compound & space group & theory & signed spin polarisation of the current (majority +, minority −) [%] & minimum directional plasma frequency [eV] & free-carrier plasma frequency along the direction where it is highest [eV] & resistivity × mean free path (ρλ) [10⁻¹⁶ Ω m²] & ρλ along the best axis [10⁻¹⁶ Ω m²] & resistivity–mean free path product along the least favorable axis [10⁻¹⁶ Ω m²] \\
\hline
orthorhombic Al$_4$RhSr & Pmma, no. 51 & r²SCAN & 0.00 & 3.24 & 4.54 & 21.5 & 17.1 & 29.7 \\
GaAl2C & P63/mmc & r²SCAN & 0.00 & 3.29 & 6.50 & 17.4 & 13.9 & 34.9 \\